Simulation summary

Compound & Symmetry & System & Functional & Remark & Result \\
\hline
A-type lanthanum oxide & - & germanium–yttrium complex (Ge$_{\mathrm{La}}$–Y$_{\mathrm{La}}$), q = 0, S = 1/2, approximate Cs symmetry & DD-PBE0 on HSE06 geometries & this charge is never the stable one & total spin population on the Ge atoms 0.43 electrons; total spin population on the La atoms 0.05 electrons; total spin population on the O atoms 0.51 electrons; total spin population on the Y atoms 0.00 electrons \\
cubic yttrium oxide & - & germanium–nitrogen complex (Ge$_{\mathrm{Y}}$–N$_{\mathrm{O}}$), defect charge +3, S = 1/2, Y position (6 × O, d$_{avg}$ = 2.28 Å), ~C1 point symmetry & HSE06 & - & total spin population on the Ge atoms -0.01 electrons; total spin population on the N atoms 0.72 electrons; total spin population on the O atoms 0.27 electrons; total spin population on the Y atoms 0.01 electrons \\
rutile GeO2 & P42/mnm & Ru on Ge's site, charge 0, spin 1, about D2h symmetry & r²SCAN on HSE06 geometries & - & total spin population on the Ge atoms 0.00 electrons; total spin population on the O atoms 0.57 electrons; total spin population on the Ru atoms 1.43 electrons \\
diamond-cubic Ge & Fd-3m & Mo on Ge's site, at the measured lattice, charge 0, spin 1, about Td symmetry & HSE06 & - & total spin population on the Ge atoms 0.01 electrons; total spin population on the Mo atoms 1.99 electrons \\
zinc-blende Si$_{0.5}$Ge$_{0.5}$ & - & tin–vacancy complex (Sn$_{\mathrm{Ge}}$–Va$_{\mathrm{Si}}$), chemically ordered alloy, defect charge +1, total spin 1/2, approximate point group Cs & DD-PBE0 on HSE06 geometries & sensitive to the k-mesh & total spin population on the Ge atoms 0.60 electrons; total spin population on the Si atoms 0.39 electrons; total spin population on the Sn atoms 0.00 electrons \\
monoclinic ZrO2 & P21/c & Ge on Zr's site next to Nb on Zr's site, charge -2, spin 1/2, about C1 symmetry & DD-PBE0 on HSE06 geometries & - & total spin population on the Ge atoms 0.00 electrons; total spin population on the Nb atoms 0.75 electrons; total spin population on the O atoms 0.20 electrons; total spin population on the Zr atoms 0.06 electrons \\
alpha-quartz SiO2 & P3221 & Ge on Si's site next to Mg on Si's site, charge -1, spin 1/2, about C1 symmetry & HSE06 & HSE06, which gave the structure, may spread the hole too far & total spin population on the Ge atoms -0.01 electrons; total spin population on the Mg atoms -0.01 electrons; total spin population on the O atoms 1.01 electrons; total spin population on the Si atoms 0.00 electrons \\